Simulation summary

1. c-Si, N$_\text{i}$, charge 0, Cs symmetry, local vibrational mode: the 3rd highest of 4, mostly of atoms other than the defect's N: r2SCAN harmonic wavenumber 545 cm-1, harmonic wavenumber (64-site cell, one k-point) 542 cm-1, harmonic wavenumber (³⁰Si in place of ²⁸Si at a Si 1.73 Å from the defect's N) 536 cm-1